Computed values

Q: What does r2SCAN+rVV10 give for the initially bare bixbyite In<sub>2</sub>O<sub>3</sub>(111) surface at an adsorbed HCl coverage of 6.8 nm⁻² (1.78 nm² cell) (remark: a rebuilt layer, which a real surface needn't reach)?
A: The mean Bader charge before the modification, lifted surface O bonded to 1 H of the added atoms is -1.26 e, the mean Bader charge after the modification, lifted surface O bonded to 1 H of the added atoms is -1.27 e, the O–In bond length before modification, averaged over the intact back bonds of raised surface O bonded to 1 added H is 2.146 Å and the avg. O–In backbond length, post-modification (intact bonds only, raised surface O with 1 added H attached) is 2.107 Å.

Task: estimate the r2SCAN+rVV10 result for a rearranged form of bare C54-TiSi<sub>2</sub>(001), after adsorbing 15.3 O per nm² (1.57 nm² cell) (remark: a rebuilt layer, which a real surface needn't reach).
Answer: pre-modification mean Bader charge of surface Ti that becomes bonded to 1 added O 1.29 e, ⟨q<sub>Bader</sub>⟩ after modification, surface Ti coordinated by 1 added O 1.38 e, pre-modification average Ti–Si back-bond distance (bonds that remain unbroken) at surface Ti sites that bind 1 added O 2.700 Å and ⟨d(Ti–Si)⟩ of the intact back bonds after modification for surface Ti bonded to 1 of the added O atoms 2.797 Å

Q: What does r2SCAN+rVV10 give for the initially bare amorphous InGaZnO<sub>4</sub> surface at an adsorbed HCl coverage of 12.0 nm⁻² (1.16 nm² cell) (remark: a rebuilt layer, which a real surface needn't reach; one patch of a glass that a learned potential made)?
A: The mean Bader charge before the modification, lifted surface O bonded to 2 H of the added atoms is -1.25 e, the mean Bader charge after the modification, lifted surface O bonded to 2 H of the added atoms is -1.22 e, the O–Zn bond length before modification, averaged over the intact back bonds of raised surface O bonded to 2 added H is 1.828 Å and the avg. O–Zn backbond length, post-modification (intact bonds only, raised surface O with 2 added H attached) is 2.023 Å.

Task: estimate the r2SCAN+rVV10 result for N-covered CoSi<sub>2</sub>(111), Si-Co-Si trilayer terminated (12.8 N per nm², starting from the bare surface) (1.10 nm² cell) (remark: a rebuilt layer, which a real surface needn't reach).
Answer: pre-modification mean Bader charge of surface Si that becomes bonded to 3 added N 0.45 e, ⟨q<sub>Bader</sub>⟩ after modification, surface Si coordinated by 3 added N 2.54 e, pre-modification average Si–Co back-bond distance (bonds that remain unbroken) at surface Si sites that bind 3 added N 2.275 Å and ⟨d(Si–Co)⟩ of the intact back bonds after modification for surface Si bonded to 3 of the added N atoms 2.309 Å

Task: estimate the r2SCAN+rVV10 result for O adsorbed on clean Ta(110), coverage 6.5 nm⁻² (0.92 nm² cell).
Answer: pre-modification mean Bader charge of surface Ta that becomes bonded to 2 added O -0.12 e, ⟨q<sub>Bader</sub>⟩ after modification, surface Ta coordinated by 2 added O 0.72 e, initial mean bond distance to back-bonded Ta neighbours, intact bonds, for surface Ta that takes up 2 added O 2.825 Å and final mean length of surviving Ta–Ta back bonds at surface Ta coordinated by 2 added O 2.889 Å

Task: estimate the r2SCAN+rVV10 result for initially bare Ru(10-10), after adsorbing 8.7 I per nm² (0.92 nm² cell) (remark: its electronic state is in doubt; r2SCAN+rVV10's magnetism here may be an artefact).
Answer: pre-modification mean Bader charge of surface Ru that becomes bonded to 1 added I -0.04 e, ⟨q<sub>Bader</sub>⟩ after modification, surface Ru coordinated by 1 added I 0.07 e, initial mean bond distance to back-bonded Ru neighbours, intact bonds, for surface Ru that takes up 1 added I 2.637 Å and final mean length of surviving Ru–Ru back bonds at surface Ru coordinated by 1 added I 2.646 Å

Q: What does r2SCAN+rVV10 give for Ge(111):H with one H on every top-layer Ge atom, after uptake of 2.4 HCl per nm² (1.25 nm² cell) (remark: a rebuilt layer, which a real surface needn't reach)?
A: The pre-modification mean Bader charge of surface Ge that becomes bonded to 1 added Cl is 0.31 e, the ⟨q<sub>Bader</sub>⟩ after modification, surface Ge coordinated by 1 added Cl is 0.67 e, the initial mean bond distance to back-bonded Ge neighbours, intact bonds, for surface Ge that takes up 1 added Cl is 2.438 Å and the final mean length of surviving Ge–Ge back bonds at surface Ge coordinated by 1 added Cl is 2.429 Å.

Task: estimate the r2SCAN+rVV10 result for initially bare Cu2O(111), after adsorbing 14.5 HCl per nm² (1.24 nm² cell) (remark: a rebuilt layer, which a real surface needn't reach).
Answer: pre-modification mean Bader charge of surface Cu that becomes bonded to 1 added Cl 0.46 e, ⟨q<sub>Bader</sub>⟩ after modification, surface Cu coordinated by 1 added Cl 0.58 e, mean length of the intact back bonds to Cu, O before the modification (surface Cu bonded to 1 Cl of the added atoms) 2.545 Å and mean length of the intact back bonds to Cu, O after the modification (surface Cu bonded to 1 Cl of the added atoms) 2.641 Å